First-principles data

gaseous c-C4H2F6⁻, doublet, much stretched, anion of: 1,1,2,2,3,3-hexafluorocyclobutane
functional: ωB97X-D3(BJ)
remark: the ion is at best metastable
d_min(C–F): 1.338 angstrom
shortest C-C distance: 1.471 Å
d_min(C–H): 1.091 angstrom

gaseous CHF2CF2CHF2⁻, doublet, in loosely held pieces, anion of: 1,1,2,2,3,3-hexafluoropropane
functional: ωB97X-D3(BJ)
remark: the ion is at best metastable
d_min(C–F): 1.349 angstrom
d_min(C–H): 1.106 angstrom
shortest C-C distance: 1.480 Å

gaseous CH2FCH2F⁻, doublet, in loosely held pieces, anion of: 1,2-difluoroethane
functional: ωB97X-D3(BJ)
remark: the ion is at best metastable
d_min(C–F): 1.427 angstrom
d_min(C–H): 1.088 angstrom
interatomic distance d(C-C): 1.470 angstrom

gaseous CHF2CF2CH2F⁻, doublet, in loosely held pieces, anion of: 1,1,2,2,3-pentafluoropropane
functional: ωB97X-D3(BJ)
remark: the ion is at best metastable
d_min(C–F): 1.380 angstrom
d_min(C–H): 1.084 angstrom
shortest C-C distance: 1.474 Å

gaseous CF3Cl⁻, doublet, much stretched, anion of: chlorotrifluoromethane
functional: ωB97X-D3(BJ)
d_min(C–F): 1.352 angstrom
carbon–chlorine distance: 2.577 angstrom